amino-functionalized HfO2(001) (monoclinic phase, μ-NH2 coverage 3.8/nm², μ-OH coverage 3.8/nm²), reaction O-H* + MoOCl4 → O-MoOCl3* + HCl, 1.06 nm² slab cell, gas phase at 10 Pa; transition-state theory on rev-vdW-DF2//r²SCAN+rVV10 (remark: this method missed its lab check on sticking probabilities; a higher saddle may lie on the way; an unconfirmed saddle; from a constrained structure, not a true saddle; the slab has a lower form; with estimated vibrations); Arrhenius activation energy Ea with the adsorbed state as initial state, T = 250 °C 0.14 eV; log k (base 10, k in s⁻¹) for the surface reaction from the adsorbed state at 250 °C 11.5; log10 of the reaction probability at 250 °C -0.6